Formula	Space group	Case	Method	Result
TaOsRh2	P4/mmm	-	HISS	density of states within about 0.2 eV of the Fermi level 0.428 states/eV per atom; mean Fermi velocity 6.763 10⁵ m/s
2H-TaSe2	P63/mmc	-0.8% uniaxial strain along [1-100]	r2SCAN+D3(BJ)	density of states within about 0.2 eV of the Fermi level 0.778 states/eV per atom; energy relative to the unstrained cell 0.639 meV/atom; uniaxial stress, positive in tension -1.180 GPa
Sn3S3Se2Te	P3m1	-	optB88-vdW	density of states within about 0.2 eV of the Fermi level 0.172 states/eV per atom
LaCuSi	P6_3/mmc	-4.5% uniaxial strain along [11-20], other dimensions held	r2SCAN+SOC	density of states within about 0.2 eV of the Fermi level 0.520 states/eV per atom
HfNi2As2	P-3m1	-	vdW-DF-cx	density of states within about 0.2 eV of the Fermi level 0.594 states/eV per atom
TiPdGe	P-62m	-	PBEsol	density of states within about 0.2 eV of the Fermi level 0.546 states/eV per atom
NbIr2	I4/mmm	-	PBEsol	density of states within about 0.2 eV of the Fermi level 1.341 states/eV per atom; mean Fermi velocity 3.037 10⁵ m/s
BaGa2Ge2	I4/mmm	on the lattice of BaSn2Ge2	LDA (VWN)	density of states within about 0.2 eV of the Fermi level 0.612 states/eV per atom
ZrTiCu	Imma	-	LDA	density of states within about 0.2 eV of the Fermi level 1.634 states/eV per atom
BeAu2	I4/mmm	-	SCAN+rVV10	density of states within about 0.2 eV of the Fermi level 0.242 states/eV per atom; mean Fermi velocity 11.45 10⁵ m/s; Drude plasma energy (mean over directions) 8.837 eV; Drude plasma energy (in the basal plane) 8.738 eV; Drude plasma energy (along c) 9.031 eV; resistivity times mean free path, ρλ (mean over directions) 8.363 10⁻¹⁶ Ω m²
RhNiCu6	P4/mmm	-	HSE06	density of states within about 0.2 eV of the Fermi level 0.398 states/eV per atom
MgHf3N	Pm-3m	-	PBEsol	density of states within about 0.2 eV of the Fermi level 0.502 states/eV per atom; shear modulus (Hill average) 76.10 GPa; Young's modulus (Hill average) 195.1 GPa; elastic constant C11 255.0 GPa; elastic constant C12 96.47 GPa; elastic constant C44 74.07 GPa